Compound & Method & Remark & Result \\
\hline
Zr(0001) on CaF2(111) (fluorite structure) & r2SCAN+rVV10 & - & spacing 2.45 Å \\
ML α-In2Se3 (tetrahedral In down) supported on Sn(100) & r2SCAN+rVV10 with HSE06 band edges & this method failed a lab check: a barrier's change between two contacts, against spectra & electron barrier 0.269 eV; hole barrier 1.269 eV \\
AlN(000-1) covered by ScH2 & DFT-r2SCAN & - & interface energy 1.67 J/m² \\
a-Be2La2O5–Si3Ge interface & dielectric-dependent PBE0 & a learned potential made the glass; this method failed its lab check & theoretical insulator gap 5.900 eV \\
AlN(10-10) covered by Rh3Te2 & DFT-r2SCAN & - & interface energy 2.08 J/m² \\
P4/mmm PdHg(111) on F-43m ErNiSb(110) & r2SCAN+rVV10 with HSE06 band edges & this method failed a lab check: a barrier's change between two metals on one substrate; 4f levels left out & electron barrier 0.27 eV; hole barrier 0.13 eV \\
In0.9375Ga0.0625As0.875Sb0.125–Hg0.3125Cd0.5625Mg0.125Se heterointerface grown on InP0.5Sb0.5(110) & HSE06 with spin–orbit coupling & a layer has next to no gap; this method failed a lab check: barrier for electrons & electron barrier from the first layer into the second 0.166 eV \\
La2SiO5(100) (X1 oxyorthosilicate structure) with an Ir(111) overlayer & r2SCAN+rVV10 & - & spacing 2.22 Å \\
I4/mmm Ba2ZnN2(101) on C2/m Gd3BiO3(001) & r2SCAN+rVV10 & - & work of separation 1.67 J/m²; shortest distance across 2.22 Å; interface dipole -1.90 eV \\
Fd-3m ZrMo2(110) on P42/mnm TiO2(100) & r2SCAN+rVV10 with HSE06 band edges & this method failed a lab check: a barrier's change between two metals on one substrate & electron barrier 0.44 eV; hole barrier 2.94 eV \\
4H-SiC(000-1) covered by Sc5Pb3 & DFT-r2SCAN & - & interface energy 1.16 J/m² \\
hexagonal TlInS2(0001)/hexagonal MoSe2(0001) interface & r2SCAN+rVV10 & - & work of separation 0.21 J/m²; shortest distance across 3.52 Å; interface dipole -0.11 eV \\